At the r2SCAN level, a (11-20)-oriented CdAlSbSe surface in R3m (19.5-Å-thick slab) shows an electron affinity of 4.05 eV.

At the PBEsol level, a (010)-oriented Sc2Ru3Al surface in Cmmm (19.7-Å-thick slab) shows a work function of 4.21 eV.